Calculated properties

interstitial Nb in amorphous Ru50Zr50, optimized from starting points in the largest free-volume pockets, avg. over sites by r²SCAN (remark: a learned potential made the glass) -> q_Bader(Nb) at the energy minimum 0.46 e, volume of the Bader basin of Nb at its resting site 17.8 Å³, magnetic moment of Nb at rest 0 Bohr magnetons, shortest Nb–X distance (X = any atom), relaxed geometry 2.48 Å
Cu(111) (clean surface), Nb atom (bonded to 5 F, and to Cu of the surface) of intact adsorbed NbF5, adsorption density 1.14 nm⁻² by r2SCAN on r2SCAN+rVV10 geometries -> Bader atomic charge q(Nb) in the electronic ground state 2.94 e, Bader atomic charge q(Nb) in the core-hole final state, hole charge counted 2.57 e, ΔN_Bader of the adsorbate (core-hole state minus ground state, overestimates charge transfer) 1.17
monoclinic ZrO2 (P21/c), Nb on Zr's site next to interstitial O, charge -1, atom: Nb with 8 O at 1.94 to 2.48 Å, part of the defect by r²SCAN -> ground-state q_Bader(Nb) 2.78 e
zirconium carbide (Fm-3m), interstitial niobium diffusion by r²SCAN -> QB(Nb, TS) from Bader charge analysis 1.17 e, Nb magnetic moment at the saddle point 0 Bohr magnetons, saddle-point relaxation volume 28.0 Å³, closest Nb-C contact in the saddle-point configuration 2.00 Å, closest Nb-Zr contact in the saddle-point configuration 2.26 Å
N5 Ta4 (I4/m), Nb_Ta by r²SCAN -> QTAIM atomic charge q(Nb) 1.85 e, μ(Nb) 0 Bohr magnetons, Ω_rel 0.6 Å³, d_min(Nb-N) 2.10 Å
titanium silicon carbide (P6_3/mmc), vacancy-assisted niobium migration, occupying the Si lattice site, associated with a missing Si atom by r²SCAN -> Bader charge of Nb in the lowest-energy configuration -0.09 e, m_Nb, lowest-energy state 0.08 Bohr magnetons, defect-induced volume change upon relaxation, lowest-energy state 5.5 Å³, d_min(Nb-Ti) in the lowest-energy configuration 2.70 Å, d_min(Nb-Si) in the lowest-energy configuration 2.86 Å
zirconium disilicide (Cmcm), Nb_i by r²SCAN -> QTAIM atomic charge q(Nb) 0.18 e, μ(Nb) 0 Bohr magnetons, Ω_rel 29.3 Å³, d_min(Nb-Si) 2.38 Å, d_min(Nb-Zr) 2.89 Å